KSn(OH)₃ (R3) by r2SCAN+rVV10 -> V/N 17.3 Å³ per atom
Ir₆GeP₂ (P3̄m1) by DFT (r2SCAN) -> fraction of incident solar radiation absorbed by a flat surface 31 %, localized surface plasmon resonance quality factor −ε1/ε2 at 800 nm 3.04, reflectivity at 800 nm 87 %, daylight transmittance at a film thickness of 10 nm 45 %, reflectance contrast between polarisations at 800 nm 0 points
AgBiTeI₂ (P3m1) by vdW-DF3-opt2 -> heat of formation -0.26 eV per atom
ZnInN (P4/nmm) by r2SCAN+rVV10 -> fraction of incident solar radiation absorbed by a flat surface 44 %, localized surface plasmon resonance quality factor −ε1/ε2 at 633 nm 0.17, reflectivity at 633 nm 52 %
Na₂ZnCl₄ (I4̄2m) by r2SCAN, of the electrons alone, at long wavelengths -> real part of the refractive index 1.584, linear birefringence 0.014
Ac₂BeO₄ (Pnma) by DFT (r2SCAN) -> V/N 13.7 Å³ per atom
Tm₃ScTe₆ (C2/m) by DFT (r2SCAN) (remark: without LO-TO splitting) -> top zone-centre optical mode 210 cm^-1
AlICl4 (C2/c) by r2SCAN+D4 -> V/N 32.0 Å³ per atom
thortveitite-type Ca₂As₂O₇ by DFT (r2SCAN) -> average effective mass of the heavier carrier 3.35 m0, heavier-to-lighter carrier mean effective mass ratio 6.26
Ba₂Zn₂As₂O (C2/m) by r2SCAN with independent particles and r2SCAN's gap, at long wavelengths -> static birefringence Δn (IPA) 0.297, long-wavelength refractive index (IPA) 2.97
In(NH3)2F3 (C2/m) by the Bethe-Salpeter equation (on r2SCAN's bands) -> total oscillator strength f_tot of the first bright exciton 3.35 per nm³, energy of the lowest singlet exciton relative to the lowest triplet 691.6 meV, oscillator strength of the first bright exciton along its strongest polarization direction 10.0 per nm³, Eb^BSE (lowest singlet exciton) 1.261 eV, energy of the first bright exciton relative to the lowest singlet 241 meV
CaCd2 (P63/mmc) by DFT (r2SCAN) -> volumetric mass density 5.90 g/cm^3, energy above the lowest-energy combination of other phases -41 meV per atom, E_coh per atom 1.79 eV per atom, DOS at EF 0.40 per eV per atom